## ordered AlP0.75Sb0.25 in R3m, rhombohedral
GFN1-xTB (tight binding) results
cell volume per atom: 22 Å^3/atom

## InGaSe2 in Cm, sheet, 1 layer
PBE+D3 results
calculated VBM–CBM gap: 1.8 eV

## cubic aluminum nitride (110) in F-43m, cubic, d_slab = 9.3 Å
MS2 results
VBM depth below vacuum: 5.7 eV
measured: AlN (P63mc): ionisation energy = 9.5 eV (air-exposed epitaxial film, unchanged after sputter and anneal, synchrotron ARUPS)

## W2MoS3Se3 in Cm, monoclinic, 2D sheet, layer count 2
PBE+D3(BJ) results
cleavage energy Ecl: 0.6 J m-2

## wolframite-type scandium niobate
SevenNet-0+D3(BJ) (machine-learned potential) results
heat of formation: -3.1 eV per atom

## BaZrPCl, 2D sheet
HSE06 hybrid DFT results
remark: doubtful
VBM depth below vacuum: 3.9 eV

## zinc-blende AlP in F-43m
r2SCAN meta-GGA results
static relative permittivity: 9
measured: static permittivity = 9.8 (zincblende)

## rhombohedral BiAlO3 in R3c, (11-20) surface, 8.1 Å film
DFT (PBE) results
E_surf: 1.0 J m-2

## TiSiO4 (titanium orthosilicate) in Cmmm, orthorhombic
r2SCAN meta-GGA results
cell volume per atom: 9 Å^3/atom

## Nb2WCN2 in P3m1, trigonal, selenium incorporated on the carbon sublattice, 1 of 4 replaced
r2SCAN meta-GGA results
density of states within about 0.4 eV of the Fermi energy: 0.179 states/eV per atom

## LaSH (100) in P4/nmm, tetragonal, d_slab = 16.3 Å
DFT (PBE) results
VBM depth below vacuum: 3.7 eV

## KNaBiNbO6 in F-43m, cubic
r2SCAN meta-GGA results
D_calc: 5.729 g/cm^3
mean NN distance: 2.163 Å
cell length a: 8.110 Å
avg. distance from K to its 12 NNs: 2.868 Å
avg. distance from Na to its 12 NNs: 2.868 Å

## W2Mo2Se3Te5 in Pm, monoclinic, arsenic incorporated on the tellurium sublattice (site 3 of 5), 1 of 10 replaced
r2SCAN+D3(BJ) results
density of states within about 0.4 eV of the Fermi energy: 0.285 states/eV per atom

## CdSnPAs in R3m, rhombohedral
DFT (PBEsol) results
density of states within about 0.4 eV of the Fermi energy: 0.249 states/eV per atom

## Ca2CuO2Br2, tellurium incorporated on the bromine sublattice in a sheet, 1 of 8 replaced
DFT (PBEsol) results
remark: doubtful
work function φ: 5.7 eV

## MnFeNi (11-20) in P3m1, trigonal, d_slab = 3.6 Å
vdW-DF-C09 results
remark: doubtful: it includes the strain energy of another functional's geometry
E_surf: 3.7 J m-2

## ZrTiTa12 in R-3
PET-OMAD-S (machine-learned potential) results
bulk modulus B0: 161 GPa

## PdNiSi2 in Pmm2, orthorhombic
DFT (PBEsol) results
cell volume per atom: 13 Å^3/atom

## ordered InP0.6As0.4 in Cm, monoclinic, neutral indium monovacancy (site 3 of 5), periodic cell with 30 atoms
DFT (PBEsol) results
net spin magnetisation per cell: 0.999 Bohr magnetons
maximum local spin moment: 0.116 Bohr magnetons

## lonsdaleite (carbon), (10-10) slab, H-terminated 8.7 Å slab
r2SCAN meta-GGA results
calculated minimum vertical band gap: 2.653 eV
measured: bulk C (diamond, Fd-3m): smallest direct gap = 7.3 eV

## HfSTe in P3m1, trigonal, 2D sheet, layer count 3
PBE+D3(BJ) results
cleavage energy Ecl: 0.5 J m-2

## WIrO4 (001) in P2_1/c, monoclinic, d_slab = 10.4 Å
DFT (PBEsol) results
remark: doubtful
density of states within about 0.2 eV of the Fermi energy: 0.284 states/eV per atom

## elpasolite Cs2NaYF6 in Fm-3m, S substituting for F, 8.33% S
DFT-LDA results
net spin magnetisation per cell: 1 Bohr magnetons
maximum local spin moment: 0.516 Bohr magnetons

## antifluorite potassium telluride (111), d_slab = 14.3 Å
HSE06@PBE results
calculated minimum vertical band gap: 2.809 eV